Calculated properties

CH3CH2OH* + Cl* → CH3CH2O* + HCl* on Rh(111) (6.0 Cl/nm² precoverage), supercell area of 1.01 nm² by r2SCAN+rVV10//rev-vdW-DF2 (remark: the same calculation in rev-vdW-DF2 missed its lab check on clean surfaces' barriers; the slab's lower magnetic state isn't used) -> E_act vs. separately adsorbed reactants 1.80 eV, reverse reaction barrier with respect to separately adsorbed products 0.70 eV, ΔE_a,app (covered − clean), with gas-phase reference states 0.44 eV
the reaction BF* + H* → HF* + B* on Ir(211) by rev-vdW-DF2 (remark: this method missed its lab check) -> E_act vs. separately adsorbed reactants 1.95 eV
the reaction AlH(CH3)2Cl* + RuCl(CO)3* → Ru(CH3)Cl(CO)3* + AlH(CH3)Cl* on Al-terminated RuAl(100) by rev-vdW-DF2 (remark: this method missed its lab check) -> E_act vs. separately adsorbed reactants 1.82 eV
Ni(acac)2* + H* → Ni(acac)* + Hacac* on Ni(111), Hacac: acetylacetone (enol), acac: acetylacetonate by RPBE//rev-vdW-DF2 (remark: close to its periodic image, so may depend on the cell's size; the saddle is only one stage's, and another may be higher; DFT didn't follow the whole path) -> E_act vs. separately adsorbed reactants 0.56 eV